Calculated properties

BaSn2 [P-3m1] by DFT-r2SCAN => heat of formation -0.70 eV/atom
SrSnCl4 [Pmc21, No. 26] by DFT-HSE06 => computed band gap Eg 3.92 eV
V5Ga3 [I4/mcm] by DFT-PBE => heat of formation -0.20 eV/atom
AcMnSi [P63/mmc, No. 194] by DFT-r2SCAN => ρ_calc 6.77 g/cm³, decomposition energy ΔEd (compound minus competing phases) 74 meV atom⁻¹, E_coh 4.26 eV/atom, electronic DOS g(EF) 0.61 per eV per atom